| Crystal | System | Functional | Shortest distance from the molecule's C to the surface's W [Å] | Height of the precursor's Hf above the undisturbed layer's top heavy atom [Å] | Net Bader charge of the adsorbed molecule [e] |
|---|---|---|---|---|---|
| bare W(110) | (cyclopentadienyl)tris(dimethylamido)hafnium adsorbed on a full inhibitor layer of aniline (bound by aniline → C6H6N* + ½ H2; 2.0 per nm²), less one molecule per cell,, 1.48 nm² cell | r2SCAN+rVV10 | 2.16 | 1.9 | -1.14 |